rutile SnO<sub>2</sub>, Al–F defect pair (AlSn–FO), charge +1, spin 1/2, about Cs symmetry, nucleus: Sn with 6 O at 2.02 to 2.24 Å, 2.24 Å from the atom with the most spin by HSE06 (remark: the isotropic part lacks core polarization) → smallest-magnitude principal value of the ¹¹⁹Sn hyperfine tensor 78.7 MHz, ¹¹⁹Sn HFC tensor principal value (second largest in magnitude) 81.0 MHz, largest-magnitude ¹¹⁹Sn A-tensor principal component 93.8 MHz